Q: What does ωB97M-V//ωB97X-D3(BJ) give for the breakup of the free SiF(OH)$_2$⁻ ion into separated SiF(OH) and OH⁻ fragments (remark: not checked against measurements)?
A: The dissociation energy at 0 K is 3.26 eV.

Task: estimate the ωB97M-V//ωB97X-D3(BJ) result for the gas-phase dissociation InF3(OMe2)⁻ (in loosely held pieces) → InF3⁻ + Me2O (remark: not checked against measurements).
Answer: dissociation energy at 0 K 0.30 eV

Task: estimate the ωB97M-V//ωB97X-D3(BJ) result for the gas-phase dissociation Hf(NMe2)2(NEtMe)⁺ → Hf(NMe2)(NEtMe)⁺ (rearranged) + NMe2 (remark: not checked against measurements).
Answer: dissociation energy at 0 K 4.11 eV

Q: What does ωB97M-V//ωB97X-D3(BJ) give for removal of one neutral oxygen atom from TaO$_2$I⁺ in vacuum to leave TaOI⁺ (remark: not checked against measurements)?
A: The dissociation energy at 0 K is 4.87 eV.

Task: estimate the ωB97M-V//ωB97X-D3(BJ) result for the gas-phase dissociation TeOF4⁺ → TeOF3 + F⁺ (remark: not checked against measurements).
Answer: dissociation energy at 0 K 8.59 eV

Q: What does ωB97M-V//ωB97X-D3(BJ) give for the gas-phase dissociation SiMe(OEt)2⁻ → Si(OEt)2⁻ + CH3 (remark: not checked against measurements)?
A: The dissociation energy at 0 K is 3.16 eV.

Q: What does ωB97M-V//ωB97X-D3(BJ) give for loss of O⁺ from gas-phase CrO$_2$Cl(NH$_2$)⁺ leaving neutral CrOCl(NH$_2$) (remark: not checked against measurements; unsure, as CCSD(T) disagrees; the double hybrid and the other functionals disagree)?
A: The dissociation energy at 0 K is 7.36 eV.

Task: estimate the ωB97M-V//ωB97X-D3(BJ) result for loss of I⁺ from gas-phase SiClBr$_2$I⁺ leaving neutral SiClBr$_2$ (remark: not checked against measurements).
Answer: dissociation energy at 0 K 3.59 eV